Calculated properties

r2SCAN+rVV10 gives the TeSe5(0 0 1) surface (space group P1) a specific surface energy of 0.19 J/m2.
r2SCAN gives the GeS(10-11) surface (space group P63mc) (remark: perhaps lowered by a distortion) a specific surface energy of 0.22 J/m2.
r2SCAN predicts that the chalcopyrite NaPN2(1 0 1) surface (space group I-42d) (remark: may be polar) has a specific surface energy of 1.99 J/m2.
r2SCAN+rVV10 gives the TlGa5Te8(4 1 1) surface (space group I-4m2) a specific surface energy of 0.44 J/m2.
r2SCAN gives the Cu3Al(1 0 0) surface (space group C2/m) a specific surface energy of 1.52 J/m2.
r2SCAN+rVV10 gives the CdSb2(3 0 1) surface (space group Pna21) (remark: may be polar) a specific surface energy of 0.48 J/m2.
r2SCAN predicts that the (011) surface of LiSc2O3 (space group Immm) has a specific surface energy of 1.19 J/m2.
r2SCAN predicts that the Y3CNS(01-13) surface (space group P3m1) has a specific surface energy of 1.17 J/m2.